DFT results

LDA predicts that the (10-10) surface of InSbSe2 (R-3m) (4.8 Å film) has a work function of 4.7 eV. WC gives Co substituting for Pd in PdAl2 (Fm-3m) (1 in 8) (remark: doubtful: it includes the strain energy of another functional's geometry) an energy of substitution of 0.9 eV.